DD-RSH-CAM run on monoclinic rubidium tantalate (No. 12), Ta-site W (WTa), Wyckoff site 4i, x = 0.26, y = 0, z = 0.7 finished: transition level above valence band (+1/0) = 4.55 eV, transition level below conduction band (+1/0) = 2.44 eV, transition level above valence band (0/-1) = 6.21 eV, transition level below conduction band (0/-1) = 0.78 eV